formula; space group; case; theory; remark; result
HfSiO4; I41/amd; interstitial As; r2SCAN with HSE06 band edges; further charges may be stable; "number of unpaired electrons (q = +5) 0.00; number of unpaired electrons (q = +3) 0.00; number of unpaired electrons (q = +1) 0.00; number of unpaired electrons (q = 0) 1; number of unpaired electrons (q = -1) 0.00; number of unpaired electrons (q = -3) 0.00"
Cd4Te3S; Pmm2; vanadium dopant on a cadmium site, Wyckoff 1b, (x, y, z) = (0, 0.5, 0.06); r2SCAN+rVV10 with HSE06 band edges; -; "number of unpaired electrons (q = +1) 2; number of unpaired electrons (q = 0) 3"
Cu2MoO4; Fddd; native oxygen interstitial; r2SCAN with HSE06 band edges; further charges may be stable; "number of unpaired electrons (q = -1) 1; number of unpaired electrons (q = -2) 0.00"
Ag2Al2TeS3; C2; nitrogen dopant on a sulfur site, Wyckoff 2b, (x, y, z) = (0, 0.74, 0.5); r2SCAN with HSE06 band edges; -; "number of unpaired electrons (q = 0) 1; number of unpaired electrons (q = -1) 0.00"
Ba3ThSe5S2; Imm2; phosphorus dopant on a sulfur site; r2SCAN+rVV10 with HSE06 band edges; -; "number of unpaired electrons (q = +3) 0.00; number of unpaired electrons (q = +1) 0.00; number of unpaired electrons (q = 0) 1; number of unpaired electrons (q = -1) 0.00"
Sc4In2O9; P-3c1; vacancy on the indium sublattice; r2SCAN with HSE06 band edges; -; "number of unpaired electrons (q = +2) 1; number of unpaired electrons (q = +1) 2; number of unpaired electrons (q = 0) 1; number of unpaired electrons (q = -1) 0.00; number of unpaired electrons (q = -2) 1; number of unpaired electrons (q = -3) 0.00"
BiSc(BO3)2; R-3; lead dopant on a bismuth site; r2SCAN with HSE06 band edges; -; "number of unpaired electrons (q = +1) 0.00; number of unpaired electrons (q = 0) 1; number of unpaired electrons (q = -1) 0.00"
magnesium cyanamide (MgCN2); R-3m; vanadium dopant on a magnesium site; r2SCAN with HSE06 band edges; -; "number of unpaired electrons (q = +2) 1; number of unpaired electrons (q = +1) 2; number of unpaired electrons (q = 0) 3; number of unpaired electrons (q = -3) 0.00"
CuIn2PS2; I-4m2; nitrogen dopant on a sulfur site; r2SCAN with HSE06 band edges; further charges may be stable; "number of unpaired electrons (q = 0) 1; number of unpaired electrons (q = -1) 0.00"
Ruddlesden-Popper Sr2HfO4; I4/mmm; interstitial Sr; r2SCAN with HSE06 band edges; "further charges may be stable; The perfect crystal gains by a distortion that a defect or a carrier set off in another calculation, so it is probably unstable at 0 K, and these numbers are for the undistorted form"; "number of unpaired electrons (q = +2) 0.00; number of unpaired electrons (q = +1) 1"
Sr2ZrO4; Pbam; native oxygen interstitial; r2SCAN with HSE06 band edges; further charges may be stable; "number of unpaired electrons (q = +1) 1; number of unpaired electrons (q = 0) 0.00; number of unpaired electrons (q = -2) 0.00"
magnesium orthotitanate (Mg2TiO4); P4122; magnesium-on-titanium antisite; r2SCAN with HSE06 band edges; further charges may be stable; "number of unpaired electrons (q = 0) 0.00; number of unpaired electrons (q = -1) 1; number of unpaired electrons (q = -2) 0.00"